First-principles data

Task: estimate the AM05 result for Mo2Ru3Ag3 in Amm2, No. 38 (remark: doubtful: it includes the strain energy of another functional's geometry).
Answer: energy of formation 0.4 eV per atom

Q: What does r2SCAN meta-GGA give for Ti4Ga3Si5 in Cm?
A: The density is 5.050 g/cm³, the mean distance to the nearest neighbour is 2.538 Å, the lattice constant a is 7.202 Å, the lattice constant b is 7.283 Å, the lattice constant c is 7.022 Å and the β of the conventional cell is 104.9 °.

Task: estimate the N12 result for InGa5As3Sb3 in P3m1, No. 156.
Answer: shear modulus (Hill average) 32.85 GPa, Young's modulus (Hill average) 82.15 GPa, elastic constant C11 102.7 GPa, elastic constant C12 34.29 GPa, elastic constant C13 26.88 GPa and elastic constant C33 112.2 GPa

Task: estimate the r2SCAN meta-GGA result for ZrTaNb in P3m1.
Answer: density of states within about 0.2 eV of the Fermi level 1.314 states/eV per atom, mean Fermi velocity 3.014 10⁵ m/s, Drude plasma energy (mean over directions) 4.954 eV, Drude plasma energy (in the basal plane) 4.424 eV, Drude plasma energy (along c) 5.873 eV and resistivity times mean free path, ρλ (mean over directions) 8.268 10⁻¹⁶ Ω m²

Q: What does r2SCAN meta-GGA give for Ge2Si3 in R3m, No. 160 (remark: without LO-TO splitting)?
A: The top optical phonon is 492 cm⁻¹.

Task: estimate the MACE-MPA-0+D3(BJ) (machine-learned potential) result for In5AsP2SO2 in Pmm2, No. 25 (remark: doubtful: the cell and its end members may not have kept one structure).
Answer: energy of mixing from In5As3SO2 and In5P3SO2 in the Pmm2 structure -2.087 meV/atom

Q: What does PET-OMat-S (machine-learned potential) give for Ru4RhAl5 in P4/mmm, No. 123 (remark: without LO-TO splitting)?
A: The top optical phonon is 349 cm⁻¹.

Q: What does HSE06 hybrid DFT give for Cs2AuF in Cmcm, No. 63?
A: The calculated smallest direct gap is 0.655 eV.